Calculated properties

| formula | space group | system | functional | theoretical bandgap [eV] |
|---|---|---|---|---|
| cubic Cu$_{3}$S$_{4}$ | Fd$\bar{3}$m | in the Co$_{3}$S$_{4}$ lattice | r²SCAN | 0.00 |
| ScTaO4 | P-4m2 | - | r²SCAN | 3.01 |
| rhombohedral NaLiAs$_{2}$F$_{12}$ | R$\bar{3}$m | - | PBE | 4.83 |
| monoclinic SnWO$_{5}$ | Cm | at a pressure of 10 GPa | r²SCAN | 2.31 |